Calculated properties

rev-vdW-DF2 gives Cl in place of one Si atom 5.1 Å below the Si-terminated C49-TiSi2(021) surface (axes a < c < b) (remark: the real surface would probably be partly covered by its own adatoms) a height of Cl above the clean surface's top atoms of -4.99 Å, a displacement of Cl from the lattice site of 0.10 Å, a distance from Cl to the nearest Ti of 2.61 Å, a distance from Cl to the nearest Si of 2.69 Å, a Bader charge of Cl of -0.74 e and a largest displacement of a host atom of 0.24 Å.
rev-vdW-DF2//r²SCAN+rVV10 predicts that the reaction MoCp2H2 → MoH(C5H5)2* + H* (MoCp2H2 = bis(cyclopentadienyl)dihydridomolybdenum) on bare copper(111) (simulation cell cross-section 0.88 nm²) (remark: r2SCAN+rVV10 missed its lab check on barriers) has an activation barrier (from the adsorbed state) of 0.60 eV and a transition-state energy (relative to the separated reactants) of -0.49 eV.
r²SCAN + Boltzmann transport with a constant mean free path predicts that Zr2InC MAX phase (r2SCAN lattice parameters and atomic positions) (remark: this method missed its lab check; the mean Hall coefficient's sign depends on the scattering that is assumed; the bands' parts of the mean Hall coefficient nearly cancel, so unequal scattering could change even its sign; so anisotropic that a polycrystal's value can lie far from the mean) has an ordinary weak-field Hall coefficient at 295 K (negative if electron-like) (field along a) of -0.218 ×10⁻¹⁰ m³/C, an ordinary weak-field Hall coefficient at 295 K (negative if electron-like) (field along c) of 4.27 ×10⁻¹⁰ m³/C and an ordinary weak-field Hall coefficient at 295 K (negative if electron-like) (averaged over directions) of 1.28 ×10⁻¹⁰ m³/C.
HSE06 hybrid DFT gives Si on Ga's site in ZnInGaO4 (space group R3m) (ordered model, charge +1) an on-site force constant of Si (softest direction) of 19.1 eV/Å², an on-site force constant of Si (intermediate direction) of 36.2 eV/Å² and an on-site force constant of Si (stiffest direction) of 36.2 eV/Å².
r²SCAN+rVV10//rev-vdW-DF2 gives the reaction CO* → C* + O* on Si-terminated PtSi(011) (axes b < a < c) (remark: not checked against measurements; the surface itself rearranges) a reaction energy (each species adsorbed separately) of 0.71 eV.
ωB97X-D3(BJ) gives the gas-phase reaction Si(CH3)3(OCH3) + SiF(OH)(OSiH3)2 → Si(CH3)3(OSiF(OSiH3)2) + CH3OH (second reactant: a molecular model of a silanol beside a fluoride; surface modeled: silica) a reaction entropy at 298 K and 1 bar of -34.3 J/(mol K) and a zero-point contribution to the reaction enthalpy of 2.3 kJ/mol.
RPBE gives an isolated C adatom on clean β-Mo2N(001) (remark: not checked against measurements) an adsorption energy from the free atom (negative if bound) of -7.564 eV.
r²SCAN+rVV10 predicts that the reaction B2H6(g) → BH3* + BH3(g) (dissociative adsorption) at two neighbouring top atoms (bare Si and bare Si) on H-covered Si(111) surface, apart from the reacting sites (periodic surface cell, 1.15 nm²) (remark: the saddle covers only part of the step) has a B-Si distance at the transition state (a bond that the reaction forms) of 2.21 Å, a B-B distance at the transition state (a bond that the reaction breaks) of 1.92 Å, a B-H distance at the transition state (a bond that the reaction breaks, shorter of two) of 1.32 Å, a B-H distance at the transition state (a bond that the reaction breaks, longer of two) of 1.77 Å and a lower bound on the transition state's imaginary frequency of 420 cm-1.
transition-state theory on optB88-vdW//r²SCAN+rVV10 predicts that the reaction O-H* + HfCl4 → O-HfCl3* + HCl on OH-terminated amorphous TiO2 (4.1 OH nm⁻²) (supercell area 1.46 nm², p_gas = 10 Pa) (remark: r2SCAN+rVV10 missed its lab check on sticking probabilities; one patch of a glass that a learned potential made; with estimated vibrations) has a log10 of the net rate per site in s⁻¹, ignoring competing reactions (150 °C) of 4.2, a log10 of the net rate per site in s⁻¹, ignoring competing reactions (250 °C) of 4.1, a log10 of the net rate per site in s⁻¹, ignoring competing reactions (350 °C) of 4.1 and a log10 of the net rate per site in s⁻¹, ignoring competing reactions (450 °C) of 4.0.
HSE06 on r²SCAN geometries predicts that 3C-SiC:Bi (F-43m, [Bi] = 1.8×10²¹ cm⁻³, 3.7% of Si sites) (neutral dopants in a periodic supercell, undoped r2SCAN lattice parameters, without SOC) (remark: this method missed its lab check) has a calculated change in the band gap on doping (between the host-like band edges) of -0.070 eV.
DFT (PBEsol) predicts that Mg:ZrO2 in the antipolar Pbca phase, 3.12 cation% Mg, with compensating V_O on 1.56% of O sites (epitaxially strained to the (001) plane of the polar phase at +3% biaxial strain, in its own lowest-energy orientation, single Zr31MgO63 SQS) (remark: not checked against measurements) has an energy relative to the polar Pca21 film of -21.5 meV per formula unit.
PBE0-D3(BJ) gives the gas-phase reaction Cu(hfac)2(AsH3) → Cu(hfac)2 + AsH3 (hfac: hexafluoroacetylacetonato) a Cu-As distance to the leaving ligand in the reactant of 2.951 Å, a total Wiberg-Mayer bond order to the leaving ligand of 0.09, a relaxed force constant of the bond that breaks of 11 N/m, a Bader charge on the leaving ligand in the reactant of 0.07 e and an electronic dissociation energy to unrelaxed fragments of 32 kJ/mol.
ωB97X-D3(BJ) gives gaseous SnH3I⁺ (doublet, cation of: trihydridoiodotin) a Hirshfeld charge on the Sn atom of 0.57 e, a Hirshfeld charge on each H atom of -0.02 e, a Hirshfeld charge on the I atom of 0.48 e, a Hirshfeld spin population on the Sn atom of 0.02, a Hirshfeld spin population on each H atom of 0.00 and a Hirshfeld spin population on the I atom of 0.96.
rev-vdW-DF2 predicts that the (100) surface plane of tetragonal NbAl3 (niobium trialuminide) (space group I4/mmm, no. 139) (axes: 3.8 × 3.8 × 8.6 Å) (remark: not checked against measurements) has a work function of 4.5 eV.
r²SCAN+rVV10//rev-vdW-DF2 gives Si2_ads on iridium (211) (remark: the same calculation in rev-vdW-DF2 missed its lab check; some starts fell apart, so it may be short-lived) a formation energy (against SiH4(g) and H2(g)) of -3.85 eV.
optB88-vdW//r²SCAN+rVV10 predicts that Mo(CO)6 adsorbed on a full inhibitor layer of HCOOH (bound by HCOOH → CHO2* + ½ H2; 7.2 per nm²) on bare molybdenum(110) (simulation cell cross-section 1.54 nm²) (remark: not checked against measurements) has a molecular adsorption energy (negative if bound) of -0.48 eV.
CCSD(T)//ωB97X-D3(BJ) predicts that the gas-phase ligand substitution of TiCl4 with SiH3N(CH3)2, giving Ti(N(CH3)2)Cl3 and releasing SiH3Cl (remark: not checked against measurements; its basis overbinds saddles with such heavy atoms, so the barrier is probably too low) has an activation enthalpy at 298 K (from separated reactants, singlet path) of 30.9 kJ/mol.
ωB97M-V//r²SCAN+rVV10 predicts that the reaction [C5H9O2]* + HfCp(NMe2)3 → NMe2* + [C5H9O2]Hf(C5H5)(NMe2)2 (HfCp(NMe2)3 = (cyclopentadienyl)tris(dimethylamido)hafnium) at a full inhibitor layer of pivalic acid (bound by tBuCOOH + OH* → C5H9O2* + H2O; 2.8 per nm²) on OH-terminated amorphous SiO2 (4.1 OH nm⁻²) (simulation cell cross-section 1.45 nm²) (remark: not checked against measurements; a spectator ligand has slipped on or left its metal; one patch of a glass that a learned potential made; the slab has a lower form) has a transition-state energy (relative to the separated reactants) of 1.26 eV and an activation barrier (from the adsorbed state) of 2.33 eV.
r2SCAN meta-GGA predicts that an O atom (bonded to 1 In and 2 Ga; 3.53 Å from the defect) at an O vacancy (charge 0; the missing O was bonded to 1 Ga and 3 Zn; nearest metals Zn at 1.5 Å, Zn at 1.6 Å, Zn at 1.6 Å, Ga at 2.7 Å and In at 3.5 Å) in amorphous In-Ga-Zn oxide (In:Ga:Zn = 1:2:1) (remark: not checked against measurements; a learned potential made the glass; with the core hole its sign may differ) has an initial-state O 1s binding-energy shift (relative to its element's mean in the defect-free film) of -0.83 eV and an initial-state O 1s binding-energy shift (relative to the same atom without the defect) of 0.01 eV.
HSE06 on r²SCAN geometries gives aluminum-doped germanium (Fd-3m) with a substitutional dopant concentration of 8.1×10²⁰ cm⁻³ (1.85 at.%) (periodically doped with neutral impurities, r2SCAN cell parameters from before doping, excluding SOC, CB edge read at the L point) (remark: this method missed its lab check; the band edge that is followed isn't the host's outermost in this method) a calculated change in the band gap (undoped host with as many holes in jellium) of -0.022 eV.
r²SCAN+rVV10 gives a top Mg atom (originally bonded to 5 Cl) carrying 2 CO on MgCl2(10-14) (1.56 nm² cell) (remark: a state may be metastable) a Bader charge of the Mg atom of 1.74 e, a total Bader charge of the ligands of -0.12 e, an outward displacement of the Mg atom of 0.32 Å, a length of the Mg atom's shortest bond to the surface of 2.43 Å and a number of the Mg atom's remaining bonds to the surface of 4.
transition-state theory on HSE06-D3(BJ)//r²SCAN+rVV10 gives the reaction N-[C6H12BO2]* + MoO2Cl2 → N-MoOCl2(O[C6H12BO2])* at a full inhibitor layer of pinacolborane (bound by HBpin + H* → BC6H12O2* + H2; 1.7 per nm²) on a-Si3N4 surface bearing 4.3 NH2 groups and 4.3 NH groups per nm² (supercell area 1.16 nm², p_gas = 10 Pa) (remark: not checked against measurements; its edge-sharing tetrahedra may be unusually reactive; one patch of a glass that a learned potential made; the product can fall back, so it assumes a further step that takes 1 s; the slab has a lower form; with estimated vibrations) a log10 of the net rate per site in s⁻¹, ignoring competing reactions (250 °C) of -8.1, a log10 of the net rate per site in s⁻¹, ignoring competing reactions (400 °C) of -9.4 and a log10 of the net rate per site in s⁻¹, ignoring competing reactions (550 °C) of -10.3.
HSE06 on r²SCAN+rVV10 geometries predicts that Fe-doped m-HfO2 (P21/c), 6.25 cat% Fe, with 1.56% compensating O vacancies (zero stress, one Hf30Fe2O63 special quasirandom structure (SQS)) (remark: not checked against measurements) has a highest filled level relative to the polar Pca21 phase's (aligned at the anions) of -0.02 eV and a lowest empty level relative to the polar Pca21 phase's (aligned at the anions) of 0.02 eV.
HSE06 hybrid DFT predicts that a pair made of a Sn-site vacancy and the H interstitial (V_Sn–H_i) in rutile tin dioxide (space group P4_2/mnm, no. 136) (charge -2, spin 1/2, about C1 symmetry, nucleus: Sn with 6 O at 2.02 to 2.07 Å, 2.07 Å from the atom with the most spin) (remark: the isotropic part lacks core polarization) has a principal ¹¹⁹Sn hyperfine value (smallest in size) of 223 MHz, a principal ¹¹⁹Sn hyperfine value (middle in size) of 231 MHz and a principal ¹¹⁹Sn hyperfine value (largest in size) of 244 MHz.